Simulation summary

We ran hybrid DFT (HSE06) on beta-NaFeO2 and found that its calculated least direct gap is 4.69 eV, its density is 3.38 g/cm³ and its energy above competing phases is -65 meV/atom. When NaFeO2 (Pna21) is measured, the density is 3.36 g/cm³ (β, orthorhombic, calculated from X-ray cell). We ran DFT (r2SCAN) on the (001) face of Cs2Au2Hg (I4/mmm) and found that its surface energy is 0.09 J/m2. When HgGa6GeAs8 (F-43m) is calculated with DFT (r2SCAN), the bulk modulus is 67 GPa. We ran DFT (r2SCAN) on Fe6ScGa2Ir3O18 (P-31m) and found that its calculated band gap is 0.12 eV.